AgAlO2 (silver aluminum oxide) (P63/mmc, hexagonal), neutral vacancy on the silver sublattice, Ag-rich | r²SCAN | formation energy: 1.4 eV
Y-Pd-Ag compound Y6Pd2Ag (Immm, orthorhombic), neutral vacancy on the yttrium sublattice, site 8l at 0 0.31 0.24, Y-rich | r²SCAN | formation energy: 1.9 eV
Mg2CrN3 (magnesium chromium nitride) (Cmc21, orthorhombic), neutral vacancy on the nitrogen sublattice, site 4a at 0 0.37 0.11, N-rich | r²SCAN | formation energy: 2.5 eV
NaOsO3 (sodium osmium oxide) (Pnma, orthorhombic), neutral vacancy on the osmium sublattice, Os-rich | r²SCAN | formation energy: 3.6 eV
La-Ni-Zn compound La3Ni3Zn (Cmcm, orthorhombic), neutral vacancy on the lanthanum sublattice, site 8f at 0 0.29 0.1, La-rich | r²SCAN | formation energy: 1.8 eV
CrNb3S6 (chromium niobium sulfide) (P6322, hexagonal), neutral vacancy on the chromium sublattice, Cr-rich | r²SCAN | formation energy: 1.7 eV
Sr2LaTa3O11 (strontium lanthanum tantalum oxide) (Immm, orthorhombic), neutral vacancy on the tantalum sublattice, site 4i at 0 0 0.14, Ta-rich | r²SCAN | formation energy: 14.2 eV
SrGaGe (strontium gallium germanide) (P63/mmc, hexagonal), neutral vacancy on the strontium sublattice, site 2b at 0 0 0.25, Sr-rich | r²SCAN | formation energy: 2.4 eV
Y2B5 (yttrium boride) (P21/c, monoclinic), neutral vacancy on the yttrium sublattice, site 4e at 0.23 0.19 0.13, Y-rich | r²SCAN | formation energy: 4.4 eV
BaSiN2 (Cmce, orthorhombic), neutral vacancy on the barium sublattice, Ba-rich | r²SCAN | formation energy: 5.6 eV
Cu2TiTe3 (copper titanium telluride) (C2/m, monoclinic), neutral vacancy on the tellurium sublattice, site 4i at 0.42 0 0.64, Te-rich | r²SCAN | formation energy: 2.6 eV
Nb5Si3 (P63/mcm), neutral Si vacancy, Si-rich | r²SCAN | formation energy: 3.8 eV